Simulation summary

SnGeO4 (space group I-4), (112) surface by r²SCAN+rVV10 => surface energy σ 0.8 J m⁻²
Ce2Sb (space group I4/mmm, tetragonal), (1 0 0) face by DFT-r2SCAN => surface energy σ 1.0 J m⁻²
Ti3VMo (space group P21/m, monoclinic), (0 1 0) face by DFT-r2SCAN => surface energy σ 2.2 J m⁻²
Sc3ReO (space group Cmcm, orthorhombic), (1 1 0) face by DFT-r2SCAN => surface energy σ 1.2 J m⁻²
Co2RuGa (space group Fm-3m, cubic), (1 1 0) face by DFT-r2SCAN => surface energy σ 2.1 J m⁻²
chalcopyrite MgSnAs2 (space group I-42d, tetragonal), (0 0 1) face by DFT-r2SCAN => surface energy σ 0.8 J m⁻²
Ta2TeSe2 (space group P21/m, monoclinic), (1 0 -1) face by r²SCAN+rVV10 => surface energy σ 0.4 J m⁻²
Cs2Te3 (space group Cmc21, orthorhombic), (0 1 0) face by r²SCAN+rVV10 => surface energy σ 0.2 J m⁻²
Pb4SnTeS4 (space group R3m, rhombohedral), (0001) face by r²SCAN+rVV10 => surface energy σ 0.4 J m⁻²
GeSi7 (space group P-43m), (100) surface by DFT-r2SCAN => surface energy σ 1.6 J m⁻²
DyNiBi (space group F-43m, cubic), (3 1 0) face, non-spin-polarized by DFT-r2SCAN => surface energy σ 1.3 J m⁻²
BaY2NiO5 (space group Immm, orthorhombic), (1 1 0) face by r²SCAN+U => surface energy σ 1.1 J m⁻²